DFT results

1. α-Al2O3 [R-3c], Mg on Al's site next to Zr on Al's site, charge +1, spin 1/2, about C1 symmetry, nucleus: Al with 6 O at 1.81 to 2.01 Å, 1.84 Å from the atom with the most spin: HSE06 (remark: the isotropic part lacks core polarization) aluminum-27 A-tensor principal value closest to zero -26.3 MHz, intermediate-magnitude principal value of the ²⁷Al hyperfine tensor -28.9 MHz, largest-magnitude principal component of A(²⁷Al) -29.3 MHz
2. aluminium nitride, tungsten at the aluminum position (WAl), charge +1, spin 1, about C3v symmetry, nucleus: Al with 4 N at 1.89 to 1.91 Å, 3.26 Å from the atom with the most spin, mean of 3 alike: HSE06 (remark: the isotropic part lacks core polarization) aluminum-27 A-tensor principal value closest to zero 8.44 MHz, intermediate-magnitude principal value of the ²⁷Al hyperfine tensor 8.61 MHz, largest-magnitude principal component of A(²⁷Al) 11.5 MHz